DFT results

## WTa₂ZrC₄, (11-20)-oriented film, around 8 angstroms thick, outermost tantalum swapped out for vanadium
PBEsol+DMFT results
largest lasting magnetic moment of any d shell in the paramagnetic regime: 0.413 μ_B
maximum instantaneous local moment of a d shell: 1.836 μ_B
quasiparticle mass enhancement: 1.142

## Cr₂₃C₆ [Fm-3m], vanadium substitutional on chromium (12-fold site), 1/23 substitution
r²SCAN results
energy of substitution: -0.58 eV

## Cu10Sn3 [P63/m], Ge substituting for Sn, 1 in 6
rev-vdW-DF2 results
D(E) averaged from about 0.4 eV below to about 0.4 eV above EF: 0.235 states/eV per atom

## AsSeCl [C2/m], neutral selenium vacancy, supercell size: 36 atoms, reference: pure elements
PET-OMAD-S+D3(BJ) (machine-learned potential) results
defect formation energy: 1.40 eV

## ZnPt₆W [P4/mmm], neutral tungsten vacancy, supercell size: 32 atoms
r²SCAN+SOC results
D(E) averaged from about 0.4 eV below to about 0.4 eV above EF: 0.580 states/eV per atom

## TaWVC₃ [P3m1], (11-20)-oriented surface, t_film = 7.6 Å
rev-vdW-DF2 results
D(E) averaged from about 0.2 eV below to about 0.2 eV above EF: 0.461 states/eV per atom

## GeSe₂ [I-42d], manganese substitutional on germanium, 1/16 substitution
PBEsol results
net spin magnetisation per cell: 3 μ_B
highest spin magnetic moment among all atomic sites: 2.783 μ_B

## AgAu₂Y₃CdMg₂ [Amm2]
HSE06 results
calculated band gap Eg: 0.00 eV

## IrHf₄As [P4/mcc], (101)-oriented surface, t_film = 4.2 Å
r²SCAN results
work function: 3.81 eV

## HfY₂P₃ [I4/mmm], neutral yttrium vacancy, supercell size: 30 atoms, reference: pure elements
MS-PBEl results
remark: doubtful: it includes the strain energy of another functional's geometry
defect formation energy: 4.73 eV

## ZrZn3 [P63/mmc], (0001) surface, 8.6 Å film
HSE06 results
remark: doubtful: it includes the strain energy of another functional's geometry
surface energy γ: 1.49 J/m2

## Ni₃CoRh₈Mo₄ [Cm]
HSE06 results
net magnetization: 0.26 μ_B/atom

## Sn₃Se₃S, neutral tin vacancy (next to 1 S and 3 Se) in a sheet, supercell size: 28 atoms
HSE06 results
remark: doubtful
valence band maximum below the vacuum level: 5.19 eV

## Cu₂PdY₃Mg₃ [P-62m], (10-10)-oriented surface, t_film = 6.4 Å
vdW-DF2 results
work function: 2.55 eV

## NiCa₂C₂ [P-3m1]
PBEsol results
mean atomic volume: 16.8 A^3/atom

## TaHf₃Se₈ [P2/m]
r²SCAN+D3(BJ) results
calculated band gap Eg: 0.00 eV